First-principles data

MgHfO3 (R32) | MACE-MPA-0+D3(BJ) (machine-learned potential) | bulk modulus 157 GPa
hexagonal close-packed zinc metal | MACE-MPA-0 (machine-learned potential) | bulk modulus 55 GPa [lab value: bulk modulus 72 GPa (293 K)]
Fe (Fm-3m) | WC (remark: doubtful) | bulk modulus 313 GPa [lab value: Fe (bcc, Im-3m): bulk modulus 168 GPa]
rubidium fluoride (Fm-3m, #225), in the unit cell of CsF | LDA | bulk modulus 13 GPa [lab value: unstrained RbF (NaCl structure, Fm-3m): bulk modulus 26.2 GPa (298 K, adiabatic)]
In5AlN4P2 (Cm) | PBE | bulk modulus 94 GPa
palladium(II) metaarsenate (P-31m, #162) | PET-OMat-S (machine-learned potential) | bulk modulus 133 GPa
NiBrI (R3m, #160) | MACE-MPA-0+D3(BJ) (machine-learned potential) | bulk modulus 23 GPa
Ge2CdZnO4 (Cm, #8) | MACE-MPA-0 (machine-learned potential) | bulk modulus 19 GPa